Crystal  Space group  Case  Theory  Remark  Result
β-silicon nitride  -  interstitial Rh (Rh_i), charge +2, spin 1/2, about Ci symmetry, nucleus: N with 3 Si at 1.75 to 1.76 Å and 1 Rh at 2.49 Å, 2.49 Å from the atom with the most spin, mean of 2 alike  PBEsol on HSE06 geometries  -  ¹⁴N isotropic hyperfine coupling constant 15.0 MHz; ¹⁴N anisotropic hyperfine constant b (A∥ = a + 2b) 6.01 MHz; C_Q(¹⁴N) -0.98 MHz; integrated spin magnetization in the atom's Voronoi volume 0.114 electrons
BN  F-43m  N on B's site, charge -1, spin 1/2, about Cs symmetry, nucleus: N with 3 B at 1.48 to 1.51 Å, with the most spin  PBEsol on HSE06 geometries  -  ¹⁴N isotropic hyperfine coupling constant 54.3 MHz; ¹⁴N anisotropic hyperfine constant b (A∥ = a + 2b) 21.1 MHz; C_Q(¹⁴N) -0.49 MHz; integrated spin magnetization in the atom's Voronoi volume 0.365 electrons
AlN (aluminum nitride)  -  Ir-for-Al substitution (Ir_Al), charge +1, spin 1/2, about C1 symmetry, nucleus: N with 3 Al at 1.87 to 1.92 Å and 1 Ir at 1.99 Å, 1.99 Å from the atom with the most spin  DD-PBE0 on HSE06 geometries  -  ¹⁴N isotropic hyperfine coupling constant 10.1 MHz; ¹⁴N anisotropic hyperfine constant b (A∥ = a + 2b) 6.39 MHz; C_Q(¹⁴N) 2.63 MHz; integrated spin magnetization in the atom's Voronoi volume 0.111 electrons
GaN (gallium nitride)  -  Al–F complex (Al_Ga–F_i), charge 0, spin 1/2, about Cs symmetry, nucleus: N with 3 Ga at 1.88 to 1.94 Å and 1 F at 2.10 Å, with the most spin  DFT-HSE06  this charge is never the stable one  ¹⁴N isotropic hyperfine coupling constant 32.7 MHz; ¹⁴N anisotropic hyperfine constant b (A∥ = a + 2b) 39.3 MHz; C_Q(¹⁴N) 3.88 MHz; quadrupolar asymmetry parameter η_Q 0.01; integrated spin magnetization in the atom's Voronoi volume 0.797 electrons; net s-electron spin within the atom's projector augmented-wave sphere 0.022 electrons
sinoite (disilicon dinitride oxide)  -  B–P complex (B_Si–P_Si), charge +1, spin 1/2, about C1 symmetry, nucleus: N with 3 Si at 1.70 to 1.75 Å, 2.74 Å from the atom with the most spin  r2SCAN on HSE06 geometries  not fully relaxed; in a test radical the isotropic part was over 25% off the all-electron value  ¹⁴N isotropic hyperfine coupling constant 5.52 MHz; ¹⁴N anisotropic hyperfine constant b (A∥ = a + 2b) 2.91 MHz
Ge (germanium)  -  Ga–N complex (Ga_Ge–N_Ge), at the measured lattice, charge -1, spin 1/2, about C3v symmetry, nucleus: N with 3 Ge at 2.08 Å and 1 Ga at 2.14 Å, part of the defect, 2.08 Å from the atom with the most spin  DFT-HSE06  the cell is far too small for this state; sensitive to the k-mesh  ¹⁴N isotropic hyperfine coupling constant 153 MHz; ¹⁴N anisotropic hyperfine constant b (A∥ = a + 2b) 1.28 MHz; C_Q(¹⁴N) -1.37 MHz; quadrupolar asymmetry parameter η_Q 0.00; integrated spin magnetization in the atom's Voronoi volume 0.066 electrons; net s-electron spin within the atom's projector augmented-wave sphere 0.046 electrons
wurtzite ZnO  P63mc  N on O's site next to S on O's site, charge +2, spin 1/2, about C1 symmetry, nucleus: N with 1 S at 1.67 Å and 3 Zn at 2.05 to 2.09 Å, part of the defect and with the most spin  PBEsol on HSE06 geometries  -  ¹⁴N isotropic hyperfine coupling constant 10.7 MHz; ¹⁴N anisotropic hyperfine constant b (A∥ = a + 2b) 17.3 MHz; C_Q(¹⁴N) -4.16 MHz; integrated spin magnetization in the atom's Voronoi volume 0.334 electrons
cubic yttria  Ia-3, No. 206  F–N complex (F_O–N_O), charge +1, spin 1/2, about C1 symmetry, nucleus: N with 4 Y at 2.31 to 2.48 Å, part of the defect and with the most spin  DFT-HSE06  -  ¹⁴N isotropic hyperfine coupling constant 13.2 MHz; ¹⁴N anisotropic hyperfine constant b (A∥ = a + 2b) 35.9 MHz; C_Q(¹⁴N) 6.49 MHz; quadrupolar asymmetry parameter η_Q 0.11; integrated spin magnetization in the atom's Voronoi volume 0.864 electrons; net s-electron spin within the atom's projector augmented-wave sphere 0.015 electrons
cubic indium(III) oxide  -  N–vacancy complex (N_O–V_In), charge +1, spin 1/2, on the In site with 6 O at a mean 2.19 Å, about C1 symmetry, nucleus: N with 2 O at 1.36 to 1.37 Å, part of the defect and with the most spin  DFT-HSE06  this charge is never the stable one  ¹⁴N isotropic hyperfine coupling constant 46.9 MHz; ¹⁴N anisotropic hyperfine constant b (A∥ = a + 2b) 43.2 MHz; C_Q(¹⁴N) 5.12 MHz; quadrupolar asymmetry parameter η_Q 0.42; integrated spin magnetization in the atom's Voronoi volume 0.711 electrons; net s-electron spin within the atom's projector augmented-wave sphere 0.025 electrons
GaAs (gallium arsenide)  -  N–Sn complex (N_As–Sn_Ga), charge 0, spin 1/2, about C3v symmetry, nucleus: N with 3 Ga at 2.03 Å and 1 Sn at 2.37 Å, part of the defect and with the most spin  r2SCAN on HSE06 geometries  a mean over unlike nuclei or directions; in a test radical the isotropic part was over 25% off the all-electron value  ¹⁴N isotropic hyperfine coupling constant 120 MHz; ¹⁴N anisotropic hyperfine constant b (A∥ = a + 2b) 7.79 MHz